We ran WC on RbNiCl3 (P63/mmc) (-3% biaxial strain in the (0001) plane) and found that its net spin moment is 0.4 μB per atom.